Computed values

- Li$_{3}$RhH$_{4}$ [#63], point defect $\mathrm{Co_{Rh}}$, 1 in 8: PET-OMat-S (machine-learned potential) ΔE$_{sub}$ 1.12 eV
- K$_{2}$PbSnGeSe$_{4}$ [#8]: DFT-PBEsol E$_{form}$ -0.67 eV atom⁻¹
- Ti$_{3}$VCo$_{4}$ [#123], (110)-oriented surface, 10.4 Å film: DFT-PBEsol magnetic moment 0.24 μ_B/atom
- silver thiophosphate (Ag$_{3}$PS$_{4}$) [#31], point defect $\mathrm{I_{S}}$ (site 2 of 3), 1 in 16: DFT-r2SCAN ΔE$_{sub}$ 0.96 eV
- Y$_{2}$RuNiGa$_{4}$ [#38], point defect $\mathrm{La_{Y}}$ (next to 10 Ga and 3 Ni), 1 in 8: BEEF-vdW electronic density of states near the Fermi level (within about 0.4 eV) 0.620 states/eV per atom
- Na$_{2}$HfI$_{6}$ [#148], ultrathin sheet, 3 layers: mBEEF calculated direct band gap 2.822 eV
- Mo2GaC MAX phase [P63/mmc], S substituting for C, 1 in 8: r2SCAN+D3(BJ)-ATM electronic density of states near the Fermi level (within about 0.4 eV) 0.526 states/eV per atom
- Sn5Si3Ge8 [Pm], P substituting for Ge (site 2 of 8), 6.25% P: DFT-r2SCAN cell length a 7.180 Å, b 4.189 Å, lattice parameter c 13.68 Å, average of the 4 shortest interatomic distances from the doping site 2.528 Å, change in average atomic volume -0.311 %
- bismuth selenoiodide (BiSeI) [#11], ultrathin sheet, 3 layers: PET-OMat-S+D3(BJ) (machine-learned potential) energy of cleavage 0.25 J/m²
- Ru$_{2}$IrCuAl$_{4}$ [#123], point defect $\mathrm{Ir_{Ru}}$ (q = 0) (site 1 of 2), 32-atom cell: r2SCAN+rVV10 electronic density of states near the Fermi level (within about 0.4 eV) 0.259 states/eV per atom
- Si$_{3}$GeSn$_{2}$ [#156], point defect $\mathrm{Sb_{Sn}}$ (site 1 of 4), 1 in 12: DFT (LDA) electronic density of states near the Fermi level (within about 0.4 eV) 0.209 states/eV per atom
- Ti$_{3}$Cu$_{2}$ [#139], (110)-oriented surface, 4.3 Å film: BEEF-vdW electronic density of states near the Fermi level (within about 0.2 eV) 1.026 states/eV per atom